half-Heusler SnIrTa / TASK / calculated smallest vertical gap minus fundamental gap at the TASK level: 0.80 eV
GaZnYLaGeAsO2 [R3m, #160] / TASK / calculated smallest vertical gap minus fundamental gap at the TASK level: 0.06 eV
GaS (gallium(II) sulfide) [Pnma, #62] / TASK / calculated smallest vertical gap minus fundamental gap at the TASK level: 0.20 eV
Be2PH [Pm] / TASK / calculated smallest vertical gap minus fundamental gap at the TASK level: 0.02 eV
ZrNF (zirconium nitride fluoride) [P2_1/m, #11] / TASK / calculated smallest vertical gap minus fundamental gap at the TASK level: 0.13 eV
GaAgOS [P2_1/c, #14] / TASK / calculated smallest vertical gap minus fundamental gap at the TASK level: 0.12 eV
ZrNb2WO4(AsO4)4 [Pm] / TASK / calculated smallest vertical gap minus fundamental gap at the TASK level: 0.04 eV
InGeSe3 [R-3, #148] / TASK / calculated smallest vertical gap minus fundamental gap at the TASK level: 0.44 eV